First-principles data

C14H13O5P [P-1] | r²SCAN+rVV10 | CBM effective mass 3.80 m_0
Cu2 Ga1 Pd4 [P1, #1] | r²SCAN | mean atoms-in-molecules (AIM) basin volume for Pd 15.6 Å³ | mean atoms-in-molecules (AIM) basin volume for Cu 11.5 Å³ | mean atoms-in-molecules (AIM) basin volume for Ga 11.7 Å³
Al1 Co1 Fe1 Se4 [P4122, #91] | r²SCAN shifted to the HSE06 gap | refractive index n (λ → ∞) 3.21 | high-frequency dielectric constant 10.3 | real refractive index (589 nm) 3.51 | long-wavelength birefringence 0.082 | Δn at 589 nm 0.521 | photon energy hν at the 1 per micron onset of direct absorption 1.84 eV
Sn1 Te3 [Cmcm, #63] | r²SCAN+rVV10 | unscreened free-electron (Drude) plasma energy 5.65 eV | lowest bare plasma energy over all polarisations 2.15 eV | first (lowest) plasmon energy 5.59 eV | negative of the ratio of the real to the imaginary part of the permittivity at 633 nm 0.55 | percentage of solar radiation absorbed by an opaque slab 32 % | luminous transmittance T_lum for a 10 nm thin film 25 %
Mn1 Nb2 Ru3 [P63/mmc, #194] | r²SCAN | Nb 4d projected DOS at the Fermi level (states/eV per Nb atom) 1.03 | Mn 3d projected DOS at the Fermi level (states/eV per Mn atom) 0.64 | Ru 4d projected DOS at the Fermi level (states/eV per Ru atom) 1.01
VPd9Al2 [P4/mmm] | r²SCAN | ρ 10.2 g/cc
Ba3 Br4 Eu1 F4 [P4mm, #99] | r²SCAN+rVV10 | mean atoms-in-molecules (AIM) basin volume for Ba 24.0 Å³ | mean atoms-in-molecules (AIM) basin volume for Eu 19.7 Å³ | mean atoms-in-molecules (AIM) basin volume for Br 35.0 Å³ | mean atoms-in-molecules (AIM) basin volume for F 13.9 Å³
Hf1 K1 Rb1 S3 [C2/c, #15] | r²SCAN+rVV10 shifted to the HSE06 gap | refractive index nearly perpendicular to (100) at a wavelength of 589 nm 2.03 | index of refraction for b-polarized light (589 nm) 2.20 | RI at 589 nm (10° from the c axis) 2.24
C2 Sn1 Te1 Zr4 [P-6m2, #187] | r²SCAN | R at λ = 450 nm 42 % | R at λ = 550 nm 47 % | R at λ = 633 nm 47 % | R at λ = 650 nm 48 %
Ge4 O9 Sn1 [C2, #5] | r²SCAN | tin electric field gradient (Vzz) -16.2 ×10²¹ V/m² | quadrupole asymmetry parameter for tin 0.38
B4 Cr1 Mg1 [I-4m2, #119] | r²SCAN | density of states at the Fermi level 0.21 per eV per atom
Fe1 Hf1 Mn1 Ta1 [F-43m, #216] | r²SCAN | R at λ = 450 nm 56 % | R at λ = 550 nm 55 % | R at λ = 633 nm 53 % | R at λ = 650 nm 52 %